compound & case & functional & remark & reacting Hf-O distance at the transition state [Å] & reacting N-Si distance at the transition state [Å] & reacting Hf-N distance at the transition state [Å] & reacting O-Si distance at the transition state [Å] \\
\hline
amorphous Si₃N₄ surface with 4.3 NH₂ nm⁻² and 4.3 NH nm⁻² & reaction [CH3O3S]* + Hf(NMe2)4 → NMe2* + [CH3O3S]Hf(NMe2)3 (Hf(NMe2)4 = tetrakis(dimethylamido)hafnium) at a full inhibitor layer of methanesulfonic acid (bound by MeSO3H + NH2* → CH3SO3* + NH3; 3.4 per nm²), less one molecule per cell,, 1.16 nm² supercell & r²SCAN+rVV10 & an unconfirmed saddle; one patch of a glass that a learned potential made; the slab has a lower form & 3.83 & 1.90 & 2.69 & 2.21 \\